DFT results

| Crystal | Symmetry | System | Functional | Bulk modulus [GPa] | experimental value |
|---|---|---|---|---|---|
| UO2H2 | R-3m | - | rVV10 | 31 | - |
| MgHg2Zn2Se5 | R3m | on the lattice of CdHg2Zn2Se5 | PET-OMat-S (machine-learned potential) | 42 | - |
| LaLi5 | F-43m, No. 216 | - | r²SCAN | 17 | - |
| Mg2Cd3Se5 | I-4m2 | - | PBEsol | 50 | - |
| PdCoIn4 | P4/mmm | - | PBEsol | 96 | - |
| Cs4RbCuO2Se | P4/mmm, No. 123 | - | SevenNet-l3i5 (machine-learned potential) | 19 | - |
| Ba2Ru4As3P | Amm2 | - | r²SCAN | 87 | - |
| cubic NO2 | Im-3 | - | BEEF-vdW | 11 | NO2 (ionic nitrosonium nitrate, orthorhombic, Pna21): bulk modulus 42.3 GPa (298 K, Vinet fit, extrapolated to zero pressure, X-ray diffraction compression) |